LAK on r2SCAN geometries gives an O atom (bonded to 2 In and 1 Ga at 1.92 to 2.12 Å) in InGaZnO<sub>4</sub> (amorphous, quench rate = 270 K/ps) (quenched sample no. 8, free of defects) (remark: such values missed their lab check; a learned potential made the glass) an oxygen-17 quadrupolar coupling C_Q of 5.11 MHz. DFT (r2SCAN) predicts that Al_Ti at the (113) twin boundary in C54 TiSi<sub>2</sub> (replacing Ti at 0.5 Å from the GB plane, one solute per 0.72 nm² of boundary, axes chosen so that a < b < c) (remark: not checked against measurements) has a solute binding energy relative to a substitutional site in bulk TiSi<sub>2</sub>, negative if bound of -0.52 eV.